DFT results

Crystal; Case; Theory; Remark; Result
deposition reaction Mo(PF3)6 + 2 O3 → Mo + 6 POF3 (solid Mo, all other species gaseous); -; ωB97M(2) with measured sublimation enthalpies; the same calculation in ωB97M-V missed its lab check; ΔH(298 K) of reaction -18.44 eV
Zr-doped SrTiO3 perovskite (1 Zr replacing Ti per 4 f.u.); (001) thin film with in-plane lattice fixed to that of SrVO3, P4 symmetry, pseudocubic notation with a ≤ b; DFT-LDA; "the same calculation in r2SCAN+rVV10 missed its lab check; for one orientation of the dopants; the cell is polar, so this may be a frozen ferroelectric's response; r2SCAN+rVV10 missed a lab check of how strain shifts anatase's soft mode; omits the quantum motion that keeps real SrTiO3 non-polar"; "soft-mode frequency along the a axis 149 cm⁻¹; wavenumber of the soft transverse optical phonon polarised along b 149 cm⁻¹; soft phonon frequency for polarization along c 157 cm⁻¹; Δε_soft/ε_ion along a 0.13; b-axis soft-mode contribution normalized to the b-axis ionic dielectric constant 0.13; soft-mode fraction of the ionic dielectric constant along c 0.28"
Ag_Hf in a-Hf41Si11N48; average over sites; r2SCAN meta-GGA; "not checked against measurements; a learned potential made the glass; some hops end in hardly any well; some hops differ from the host atom's; sites were chosen for an easy hop of the host's atom"; ΔQ relative to Hf self-diffusion (ΔEm − Eb, vacancy mechanism, Eb > 0 for attraction) -1.09 eV
AlN (wurtzite), Ca content 4.17% and Si content 4.17% of cation sites; zero stress, one Al44Ca2Si2N48 special quasirandom structure (SQS); DFT (PBEsol); -; longitudinal sound velocity v33^D 10.55 km/s
rutile TiO2 with 1 Al for Ti and 1 F for O in 8 formula units; lowest arrangement found, (110) film at 0% biaxial strain, space group Cm, the ideal rutile cell's axes a ≤ b; DFT-LDA; "the same calculation in r2SCAN+rVV10 missed its lab check; the cell is polar, so this may be a frozen ferroelectric's response; r2SCAN+rVV10 missed a lab check of how strain shifts anatase's soft mode; undoped rutile TiO2 comes out much too soft"; "soft-mode frequency along the a axis 67 cm⁻¹; wavenumber of the soft transverse optical phonon polarised along b 67 cm⁻¹; soft phonon frequency for polarization along c 122 cm⁻¹; Δε_soft/ε_ion along a 0.19; b-axis soft-mode contribution normalized to the b-axis ionic dielectric constant 0.19; soft-mode fraction of the ionic dielectric constant along c 0.62"
polar o-HfO2 co-doped on the cation sublattice with Si (6.25%) and Ce (6.25%); zero stress, one Hf28Si2Ce2O64 special quasirandom structure (SQS); DFT (PBEsol); not checked against measurements; "a 5.273 Å; lattice constant b 5.040 Å; lattice constant c 5.051 Å"
a-SiO2 with a surface OH coverage of 4.1 per nm²; "reaction O-[C6H15Si]* + MoO2Cl2 → O-MoOCl2(O[C6H15Si])* at a full inhibitor layer of butyl(dimethylamino)dimethylsilane (bound by SiMe2(nBu)(NMe2) + H* → SiC6H15* + C2H7N; 2.1 per nm²), less one molecule per cell,, cell footprint 1.45 nm²"; ωB97M-V//r²SCAN+rVV10; "not checked against measurements; one patch of a glass that a learned potential made; the slab has a lower form"; reaction energy from the separated reactants to the adsorbed products -0.44 eV
reaction Ta(SiH3)F4(g) → TaF4(g) + SiH3(g); -; r²SCAN-D4//ωB97X-D3(BJ); not checked against measurements; BDE at 0 K 2.22 eV
dissociation of CH2CH* into CH2C* and H* on Si-terminated hexagonal MoSi2(10-11); -; rev-vdW-DF2; not checked against measurements; reaction energy E_rxn, non-interacting separate adsorbates -0.01 eV
zincblende Ge0.5Si0.5; substitutional potassium impurity at the silicon site; r²SCAN with HSE06 band edges; not converged with the cell's size; "trap level Et − Ev (+/0) 0.40 eV; trap depth Ec − Et (+/0) 0.69 eV; trap level Et − Ev (0/-) 0.76 eV; trap depth Ec − Et (0/-) 0.34 eV"
transfer of SiH3 from adsorbed cyclo[C(CH3)(SiH3)CHCHCHCH] to the Si-terminated (011) face of PtSi (axis order b < a < c) to leave an adsorbed MeCp ligand; -; harmonic transition-state theory on optB88-vdW//rev-vdW-DF2; the same calculation in rev-vdW-DF2 missed its lab check on barriers; "lg(k_fwd/s⁻¹) at 200 °C -0.4; lg(k_fwd/s⁻¹) at 300 °C 1.9; lg(k_fwd/s⁻¹) at 400 °C 3.5; log10 of the backward rate constant in site⁻¹ s⁻¹ at 300 °C and unit coverages -4.5; log10 of the reaction probability per gas-surface collision at 300 °C -1.4"
splitting of adsorbed SiBrI into adsorbed SiI and one bromine adatom on the silicon-terminated (210) face of TiSi (axis lengths b < c < a); -; rev-vdW-DF2; -; "TS Br···Si distance (bond cleavage) 3.16 Å; abs(ν_imag) at the TS, rigid slab 79 cm⁻¹; Bader charge on the adsorbate in the transition state (net) -0.75 e; ΔE_ZPE‡ for the forward reaction -0.01 eV"
gaseous Mo(CO)2(CNMe)⁻; doublet, anion of: dicarbonyl(methyl isocyanide)molybdenum; ωB97X-D3(BJ); -; "molybdenum–carbon distance (centre to ligand) 1.898 Å; θ_min(C–Mo–C) 81 deg; widest angle at molybdenum between two Mo–C bonds 85 deg"
Al(CH3)3F adsorbed on the Al-terminated RuAl(100) surface; -; RPBE//rev-vdW-DF2; the same calculation in rev-vdW-DF2 missed its lab check; formation energy referenced to solid Al and gas-phase CH4, HF and H2 -0.27 eV
aqueous [WOF(OH)2(H2O)2]; distorted octahedral, doublet; ωB97M-V/SMD//B3LYP-D4 with no outer waters; -; "HOMO energy -7.858 eV; LUMO energy (may be a diffuse state) 0.625 eV; Gibbs energy of solvation in a continuum solvent -201.3 kJ mol⁻¹; molecular dipole moment 14.94 D"
Si0.75Ge0.25 (001) 2x1, clean, fully strained to Si, in-plane strain −1.0%; "reaction BH3(g) → BH2* + H* (dissociative adsorption; BH2 goes to the Ge atom and H to the Si atom) at the two atoms of one dimer (bare Si and bare Ge), cell cross-section 2.36 nm² parallel to the surface"; r²SCAN+rVV10; one random arrangement of the alloy; "ZPE(TS) − ZPE(adsorbed state) -0.05 eV; ZPE correction to the apparent activation barrier, measured from the separated reactants 0.06 eV; ZPE contribution to the adsorption energy of the precursor state before reaction 0.11 eV"